Computed values

Crystal	Space group	Case	Theory	Remark	Result
LiCaCrF6	P-31c	no spin	DFT (r2SCAN)	doubtful: it includes the strain energy of another functional's geometry	energy referenced to the state obtained from a ferromagnetic (FM) initial guess 3304 meV per Cr atom
Ga$_3$SbAs$_2$	P3m1	-	DFT (LDA)	-	C$_{44}$ 34.92 GPa; isotropic Poisson ratio (VRH) 0.260; theoretical Vickers hardness (H$_v$, empirical model) 5.705 GPa; polycrystalline longitudinal sound velocity 4.582 km s⁻¹; isotropic aggregate V$_S$ 2.610 km s⁻¹; Debye temperature from elastic constants 299.5 K
Ca-Mg compound CaMg	R$\bar{3}$m	R$\bar{3}$m ordered phase	PBE+D3(BJ)	-	density of states within about 0.4 eV of the Fermi energy 0.905 states/eV per atom
ZrSSe	-	ultrathin sheet, isotropic in-plane strain of +3%	DFT (PBEsol)	doubtful	electron affinity (EA) 5.04 eV
Li$_4$SrSe$_2$Cl$_2$	P4/mmm	-	PET-MAD-S 1.6 (machine-learned potential)	-	incompressibility 26 GPa
strontium magnesium fluoride (SrMgF$_4$)	P4/mmm	-	DFT (PBEsol)	-	computed minimum vertical band gap 5.887 eV
WMo3SeTe7	Pm	-	r2SCAN+rVV10	-	enthalpy of formation -0.28 eV atom⁻¹
ordered Sn$_{0.2}$Si$_{0.8}$C	I$\bar{4}$m2	applied [110]–[001] shear of +3.38%	DFT (r2SCAN)	doubtful	hole eff. mass (directional harmonic avg.) 0.619 m₀